Calculated properties

crystal  method  remark  base-10 logarithm of the forward reaction rate constant in s⁻¹ at 200 °C  base-10 logarithm of the forward reaction rate constant in s⁻¹ at 300 °C  base-10 logarithm of the forward reaction rate constant in s⁻¹ at 400 °C  300 °C reverse rate constant per site at unit coverages, log10(k/s⁻¹)
CH₃CH(CH₂)CH₃ ligand dissociation on Al/Co-terminated CoAl(110) (Al(CH₃CH(CH₂)CH₃)Cl* → AlCl* + CH₃CH(CH₂)CH₃*)  harmonic transition-state theory on rev-vdW-DF2  this method missed its lab check on barriers  7.9  8.6  9.1  6.4